- yttrium gallium sulfide (Y₂GaS) (I4₁/amd, no. 141): r²SCAN+rVV10 net spin moment 0.00 μB/atom